optB86b-vdW run on LaAu₄ (I4/mmm) finished: DOS within ~0.4 eV of EF = 0.368 states/eV per atom
HISS run on WMoSi4 (P4/mmm) finished: DOS within ~0.4 eV of EF = 0.053 states/eV per atom
DFT (PBEsol) run on Zr4CoNi (I422) finished: DOS within ~0.4 eV of EF = 1.171 states/eV per atom, maximum phonon frequency at Γ (simulation cell) = 216.7 cm-1, mixing energy relative to Zr₂Co and Zr₂Ni in the I4/mcm structure = 0.465 meV per atom
SCAN run on Mg₆ZnCd₃ (Cm) finished: DOS within ~0.4 eV of EF = 0.309 states/eV per atom
rMS-RPBEl run on SrMgCdInSn (C2) finished: DOS within ~0.4 eV of EF = 0.272 states/eV per atom, mixing energy relative to SrMg₂InSn and SrCd₂InSn in the I4mm structure = -14.17 meV per atom
DFT (PBEsol) run on ZrTiTa₂Si₂ (I4mm) (remark: doubtful: it relaxed to a cell whose proportions differ from the given one's by over 8%) finished: DOS within ~0.4 eV of EF = 0.556 states/eV per atom, maximum phonon frequency at Γ (simulation cell) = 395.5 cm-1, mixing energy relative to ZrTaSi and TiTaSi in the I4/mmm structure = 16.22 meV per atom
optB88-vdW run on ZrCoZnIn (F4̄3m) finished: DOS within ~0.4 eV of EF = 0.567 states/eV per atom
DFT-LDA run on ScInSe₂ (Cm) finished: DOS within ~0.4 eV of EF = 0.150 states/eV per atom
AM05 run on cobaltous oxide (Cmc2₁) finished: DOS within ~0.4 eV of EF = 0.971 states/eV per atom, maximum local spin moment = 1.897 Bohr magnetons [measured: CoO (rock salt, Fm-3m): ordered moment 3.8 μB (for Co)]
DFT (PBEsol) run on NiAl₂ (Immm) finished: DOS within ~0.4 eV of EF = 0.333 states/eV per atom, maximum phonon frequency at Γ (simulation cell) = 416.2 cm-1
r2SCAN+SOC run on Nb4Ni4SiGe3 (I4mm), +1.5% uniaxial strain along [110], other dimensions held finished: DOS within ~0.4 eV of EF = 0.704 states/eV per atom, E_strained − E_unstrained = 2.809 meV per atom, σ (uniaxial, tension positive) = 4.159 GPa
DFT (PBEsol) run on Li₃EuBi₂S₆ (C2/m) finished: DOS within ~0.4 eV of EF = 0.793 states/eV per atom, spin polarisation in the vicinity of the Fermi level = 77.19 %, GH = 23.97 GPa, polycrystalline Young's modulus (Hill) = 61.02 GPa, maximum local spin moment = 6.409 Bohr magnetons, Hill-averaged Poisson ratio = 0.273